Within r²SCAN+rVV10, (111)-oriented polar orthorhombic Hf0.5Zr0.5O2 (space group Pca2_1) between short-circuited (0001)-oriented ruthenium electrodes (6 cation planes thick, ordered alloy, hcp Ru strained to fit the film, abrupt single-domain model, polarization counted from cubic fluorite, with Si in place of all the outermost cations at its top interface, polarized toward the top interface, at the interface that the polarization points toward) (remark: not checked against measurements; the film became distorted at an interface; the film reconstructed here) is found to have a density of atomic contacts across the interface between film-side O and electrode-side Ru of 11.0 per nm², a shortest contact distance between film O and electrode Ru atoms of 2.17 Å, an average O(film)–Ru(electrode) contact distance of 2.23 Å, a density of atomic contacts across the interface between film-side Si and electrode-side Ru of 13.3 per nm², a shortest contact distance between film Si and electrode Ru atoms of 2.41 Å and an average Si(film)–Ru(electrode) contact distance of 2.74 Å.